Calculated properties

Compound & Symmetry & Functional & Remark & aa component of the lattice thermal conductivity tensor at 300 K (BTE with r2SCAN force constants) [W/m-K] & BTE-calculated b-direction phonon thermal conductivity κ_ph at 300 K in r2SCAN [W/m-K] & Phonon thermal conductivity along the c axis at 300 K from r2SCAN Boltzmann transport calculations [W/m-K] & Direction-averaged phonon thermal conductivity of the isotopically pure crystal at 300 K from the Boltzmann transport equation with r2SCAN [W/m-K] & Maximum directional lattice thermal conductivity at 300 K from the Boltzmann transport equation with r2SCAN [W/m-K] \\
\hline
SrIn2As2 & P63/mmc, no. 194 & r²SCAN & without scattering by electrons & 5.54 & 5.54 & 4.06 & 5.06 & 5.54 \\